DFT results

PET-OMat-S (machine-learned potential) predicts that ZnPb₅S₅Te in Cm has a polycrystalline shear modulus in the Voigt-Reuss-Hill approximation of 12.63 GPa, an isotropic Young's modulus in the Voigt–Reuss–Hill (VRH) scheme of 32.88 GPa, a VRH Poisson's ratio of 0.302, a speed of sound (longitudinal, polycrystalline) of 2.576 km/s, an aggregate shear-wave velocity V_S of 1.373 km/s and a θ_D from the mean sound velocity of 149.2 K. GGA-PBEsol predicts that WPtCaO₆ in P312 has a formation energy of -1.9 eV/atom. r²SCAN predicts that LaAgSi in I41md (-2.4% biaxial strain in the (001) plane) (remark: without LO-TO splitting) has a top zone-centre optical mode of 304 1/cm. vdW-DF2 predicts that YTeI in P4/nmm has an average volume per atom of 35 Å³ per atom. PET-OMat-S (machine-learned potential) gives Ga₂Ta in P4/mmm a formation energy of -0.1 eV/atom. r²SCAN gives Ge₃Sn₃Se₂Te₄ in C2/m an average volume per atom of 29 Å³ per atom. r2SCAN+D3(BJ) predicts that Hf₃Se₂Te₄ in P-3m1 has an average volume per atom of 29 Å³ per atom. r2SCAN+D3(BJ)+SOC gives Hg3As2I2 in C2/m (at 2 GPa) an average volume per atom of 29 Å³ per atom. rVV10 predicts that CdGeSeTe in P3m1 has an average volume per atom of 31 Å³ per atom. r2SCAN+rVV10 predicts that Mn4SSe3 in Cm (remark: not the ground state) has a maximum site-projected spin moment of 4.541 μ_B. HSE gives ZnRu₂Y₂ in Immm a calculated E_gap of 0.0 eV. GGA-PBEsol predicts that GaAl₃Mg₂O₈ in Cm (remark: without LO-TO splitting) has a top zone-centre optical mode of 770 1/cm.